crystal	symmetry	case	functional	result
InAuZr6	#200	(211) face	BEEF-vdW, on RPBE's structures	adsorption energy of H by BEEF-vdW -1.00 eV
Au2InGe	Pmmn	(001) surface	BEEF-vdW, on RPBE's structures	adsorption energy of H by BEEF-vdW 0.48 eV; adsorption energy of CO by BEEF-vdW -0.06 eV; adsorption energy of H less that of CO by BEEF-vdW 0.54 eV
Ti2VIn	Cmcm	(110) surface, slab: large	BEEF-vdW, on RPBE's structures	adsorption energy of H by BEEF-vdW -0.94 eV